Computed values

SOGGA gives Ti_Ca in Bi2Ca3Sb [No. 193] (16.7% Ti doping) (remark: doubtful) a M_tot per cell of 0.409 Bohr magnetons and a highest spin moment of any atom of 0.271 Bohr magnetons. ωB97X predicts that Fe_Mg in NiAs-type magnesium telluride (on 1 of 36 sublattice sites) has a M_tot per cell of 4 Bohr magnetons and a highest spin moment of any atom of 3.528 Bohr magnetons. r2SCAN meta-GGA predicts that S_As in Al3As2CuSe2 [No. 115] (on 1 of 8 sublattice sites) (remark: doubtful) has a M_tot per cell of 0.411 Bohr magnetons and a highest spin moment of any atom of 0.016 Bohr magnetons. HSE06 hybrid DFT predicts that N_O (4-fold site) in O4PuSr [No. 166] (on 1 of 16 sublattice sites) has a M_tot per cell of 7 Bohr magnetons. r2SCAN+rVV10 predicts that a neutral O vacancy (next to 1 Mo) in TiV2MoO10 [P4] (28-atom cell) has a M_tot per cell of 2 Bohr magnetons. r2SCAN meta-GGA gives N_S (site 2 of 3) in CeKS4Si [No. 11] (12.5% N doping) a M_tot per cell of 1 Bohr magnetons and a highest spin moment of any atom of 0.888 Bohr magnetons. rVV10 gives Al_C (site 3 of 4) in AgC4NH3I [No. 2] (on 1 of 16 sublattice sites) a M_tot per cell of 1 Bohr magnetons and a highest spin moment of any atom of 0.171 Bohr magnetons. EV93 predicts that Ge substituting for Sn in Gd2Sn2O7 [Fd-3m] (1 in 8) has a M_tot per cell of 56 Bohr magnetons and a highest spin moment of any atom of 6.754 Bohr magnetons. HSE06 hybrid DFT predicts that La_Ba in Ba2NiO6Os [No. 225] (on 1 of 8 sublattice sites) has a M_tot per cell of 17 Bohr magnetons, a highest spin moment of any atom of 1.757 Bohr magnetons and a spin polarisation near the Fermi level of 99.99 %. vdW-DF2 gives a neutral Fr vacancy (8-fold site) in Fr2AsP2 [Fmmm] (30-atom cell) (remark: doubtful: the moment doesn't fit the electron count, so bands are partly filled on this k-mesh) a M_tot per cell of 0.548 Bohr magnetons and a highest spin moment of any atom of 0.026 Bohr magnetons. mBJ gives a neutral Al vacancy in AlTiTaO6 [P42nm] (36-atom cell) a M_tot per cell of 3 Bohr magnetons and a highest spin moment of any atom of 0.695 Bohr magnetons. rVV10 predicts that Te_I in Br2HfI2 [No. 2] (on 1 of 12 sublattice sites) has a M_tot per cell of 1 Bohr magnetons and a highest spin moment of any atom of 0.442 Bohr magnetons. r2SCAN meta-GGA gives V_As[0] in As4BrKO6 [No. 191] (calculated in a cell of 36 atoms) (remark: doubtful) a M_tot per cell of 1 Bohr magnetons. vdW-DF-cx gives Mo_Al in cubic double perovskite strontium aluminum niobate (on 1 of 4 sublattice sites) a M_tot per cell of 2.994 Bohr magnetons and a highest spin moment of any atom of 1.728 Bohr magnetons. r2SCAN+D3(BJ)-ATM gives Au substituting for Mg (site 2 of 2) in MgHgS2 [Cm] (1 in 8) a M_tot per cell of 1 Bohr magnetons and a highest spin moment of any atom of 0.263 Bohr magnetons. GGA-PBEsol gives Er_La in rhombohedral lanthanum gallate (on 1 of 6 sublattice sites) a M_tot per cell of 3 Bohr magnetons and a highest spin moment of any atom of 2.833 Bohr magnetons. GGA-PBEsol gives Er_Si in alpha-quartz silicon dioxide (on 1 of 9 sublattice sites) a M_tot per cell of 4 Bohr magnetons and a highest spin moment of any atom of 3.077 Bohr magnetons. r2SCAN+rVV10 gives Y substituting for W in NiWO4 [P2/c] (1 in 4) (remark: not the ground state) a M_tot per cell of 5 Bohr magnetons and a highest spin moment of any atom of 1.621 Bohr magnetons. AM05 predicts that Pb_In in GeI3In [No. 63] (on 1 of 6 sublattice sites) (remark: doubtful) has a M_tot per cell of 0.002 Bohr magnetons and a highest spin moment of any atom of 0.000 Bohr magnetons. r2SCAN meta-GGA predicts that Ga_Zn in BBr2O3RbZn2 [No. 155] (on 1 of 8 sublattice sites) has a M_tot per cell of 1 Bohr magnetons. MGGAC gives V_Rb[0] (site 3 of 3) in FrRb3Te2 [No. 115] (calculated in a cell of 24 atoms) a M_tot per cell of 1.004 Bohr magnetons and a highest spin moment of any atom of 0.107 Bohr magnetons. DFT-LDA gives Ir_Nb in C15 Co2Nb [No. 227] (on 1 of 8 sublattice sites) (remark: doubtful) a M_tot per cell of 0.045 Bohr magnetons and a highest spin moment of any atom of 0.003 Bohr magnetons. GGA-PBEsol predicts that V_P[0] (site 2 of 8) in Al4GaIn3P8 [No. 6] (calculated in a cell of 32 atoms) (remark: doubtful) has a M_tot per cell of 0.080 Bohr magnetons and a highest spin moment of any atom of 0.009 Bohr magnetons. AM05 gives V_Cd[0] in cubic cadmium peroxide [No. 205] (calculated in a cell of 24 atoms) (remark: doubtful: the moment doesn't fit the electron count, so bands are partly filled on this k-mesh) a M_tot per cell of 1.474 Bohr magnetons and a highest spin moment of any atom of 0.103 Bohr magnetons.